Computed values

- (010) MnMo surface in No. 65, slab thickness = 4.2 Å: PET-OMat-S (machine-learned potential) E_surf 2.58 J/m²
- (110) ordered Hf0.5Ti0.5Si2 surface in No. 22, slab thickness = 8.5 Å: PBE E_surf 2.10 J/m²
- YScN2 in P4/mmm, (110) surface, 21.3 Å film: PBE E_surf 0.89 J/m²
- (100) ScLaSi surface in No. 139, slab thickness = 6.5 Å: SevenNet-0 (machine-learned potential) E_surf 1.02 J/m²
- (110) indium monoantimonide surface, slab thickness = 7.0 Å: PET-OMat-S (machine-learned potential) E_surf 0.36 J/m²
- (11-20) MoTiN2 surface in No. 187, slab thickness = 5.7 Å: PET-OMAD-S (machine-learned potential) E_surf 2.30 J/m²
- (10-11) germanium triphosphide surface in No. 166, slab thickness = 5.1 Å: PBE (remark: doubtful: it includes the strain energy of another functional's geometry) E_surf 0.33 J/m²
- (100) ordered TiSi1.5Ge0.5 surface in No. 5, slab thickness = 4.2 Å: PBE E_surf 1.45 J/m²
- (010) AlInPAs surface in No. 9, slab thickness = 12.2 Å: PBEsol E_surf 0.74 J/m²
- (001) Ti3CN2 surface in No. 139, slab thickness = 6.4 Å: r2SCAN E_surf 1.35 J/m²
- (100) AlIn2P2Sb surface in No. 107, slab thickness = 7.4 Å: SevenNet-0 (machine-learned potential) E_surf 0.29 J/m²
- NiAl in R-3m, (11-20) surface, 4.1 Å film: PBE E_surf 1.77 J/m²
- (11-20) Mo2NbCN2 surface in No. 156, slab thickness = 8.8 Å: r2SCAN (remark: doubtful: it includes the strain energy of another functional's geometry) E_surf 2.76 J/m²
- (100) SnNi2Sc2 surface in No. 127, slab thickness = 3.5 Å: r2SCAN (remark: doubtful: it includes the strain energy of another functional's geometry) E_surf 1.57 J/m²
- (110) vanadium metal surface in No. 229, slab thickness = 6.4 Å: WC (remark: doubtful: it includes the strain energy of another functional's geometry) E_surf 2.66 J/m² [measured: V (bcc, Im-3m): mean surface energy = 2.5 J/m²]
- NbFeSb in F-43m, (110) surface, 8.3 Å film: PET-OMat-S (machine-learned potential) E_surf 1.71 J/m²
- K2PdO2 in Immm, (010) surface, 5.3 Å film: PBEsol E_surf 0.50 J/m²
- (110) Hf6C5 surface in No. 12, slab thickness = 14.0 Å: PET-OMAD-S (machine-learned potential) E_surf 2.60 J/m²
- (001) titanium(III) nitride surface, slab thickness = 10.6 Å: revPBE (remark: doubtful: it includes the strain energy of another functional's geometry) E_surf 1.04 J/m²
- (010) MoWGe2Si2 surface in No. 65, slab thickness = 8.1 Å: PET-MAD-S 1.6 (machine-learned potential) E_surf 1.58 J/m²
- (110) thortveitite-type scandium pyrosilicate surface, slab thickness = 10.2 Å: PBE E_surf 0.80 J/m²
- Sc2S3 in C2/m, (010) surface, 5.5 Å film: r2SCAN+rVV10 (remark: doubtful: it includes the strain energy of another functional's geometry) E_surf 0.81 J/m²
- SnGeO4 in I41/a, (001) surface, 8.2 Å film: SevenNet-l3i5 (machine-learned potential) E_surf 0.50 J/m²
- NaHg2 in P6/mmm, (10-10) surface, 9.0 Å film: LDA (remark: doubtful: it includes the strain energy of another functional's geometry) E_surf 0.70 J/m²